Calculated properties

[optB88-vdW//rev-vdW-DF2] adsorbed SiCH3 on the Ru/Si-terminated (110) surface of CsCl-type RuSi (remark: the same calculation in rev-vdW-DF2 missed its lab check): formation energy (against CH4(g), SiH4(g) and H2(g)) = -0.30 eV
[PBEsol on HSE06 geometries] sapphire (alumina), Al vacancy, charge +1, spin 1, about C1 symmetry, nucleus: Al with 6 O at 1.82 to 1.98 Å, 1.93 Å from the atom with the most spin (remark: the state is in doubt; the isotropic part lacks core polarization): isotropic ²⁷Al hyperfine coupling a = -9.45 MHz, axial ²⁷Al hyperfine coupling b (A∥ = a + 2b) = 0.44 MHz
[r²SCAN+rVV10] bare RuAl(110) surface, N atom (bonded to 2 H and C, and to Ru of the surface) of intact adsorbed aniline, adsorbate coverage of 1.00 per nm²: bond length N-H = 1.01 Å, bond length N-C = 1.43 Å, bond length N-Ru (to the surface) = 2.25 Å, height above the adsorbate-free surface's top heavy atom = 2.2 Å
[ωB97M-V//ωB97X-D3(BJ)] gas-phase dissociation ZrF4(OMe2)⁺ (in loosely held pieces) → ZrF3(OMe2) + F⁺ (remark: not checked against measurements): dissociation energy at 0 K = 13.88 eV
[r²SCAN+rVV10//rev-vdW-DF2] CH3Br* ⟶ CH3* + Br* at the Al-terminated (110) facet of γ-phase TiAl (remark: not checked against measurements; the slab's lower magnetic state isn't used): reaction energy (each species adsorbed separately) = -1.26 eV
[LAK on r²SCAN geometries] a-InGaZnO (In:Ga:Zn = 1:3:6), H atom (neighbours Zn at 1.70 Å (which has 4 O), Zn at 1.70 Å (4 O); nearest O at 2.38 and 2.62 Å) at interstitial H (charge 0; as H on metal; nearest metals Zn at 1.7 Å, Zn at 1.7 Å, Zn at 2.6 Å, Zn at 3.3 Å and Ga at 3.4 Å) (remark: a learned potential made the glass; the structure isn't a minimum in HSE06; this form is never the stable one in HSE06): net s spin on the atom (in its PAW sphere) = 0.076 electrons
[ωB97M-V/SMD//B3LYP-D4] aqueous cleavage of the Si-C bond of Si(OH)3-CH2OH (a cluster model of a low-k film, as made or after a plasma) by HF, 3 additional explicit H₂O, etchant at 1 mol L⁻¹, associative reaction path (remark: this method missed its lab check): Gibbs energy of the reactant complex relative to the separated reactants (25 °C) = 22.0 kJ/mol, Gibbs energy of the first transition state relative to the separated reactants (Si-F forms and 3 H transfers, 25 °C) = 60.3 kJ/mol, Gibbs energy of the intermediate relative to the separated reactants (adduct, 25 °C) = 18.2 kJ/mol, Gibbs energy of the second transition state relative to the separated reactants (Si-C breaks and 4 H transfers, 25 °C) = 152.7 kJ/mol, Gibbs energy of the product complex relative to the separated reactants (25 °C) = -115.8 kJ/mol
[r²SCAN] amorphous InGaZnO4 with a low mass density of 5.24 g cm⁻³, In atom (with a share of the trapped electrons; neighbours O at 2.16, 2.18, 2.20 and 2.29 Å; nearest metal Ga at 2.64 Å; 2.96 Å from the defect) at interstitial H (charge -1; as a hydroxyl; nearest metals Zn at 2.7 Å, In at 2.8 Å, Ga at 2.8 Å, In at 3.0 Å and Zn at 3.1 Å) (remark: a learned potential made the glass; metals trap two of the electrons, and in HSE06 such forms are almost never as stable as charge +1; includes a lasting rearrangement of the glass): gain of s electrons in the atom's sphere (relative to the same atom without the defect) = 0.09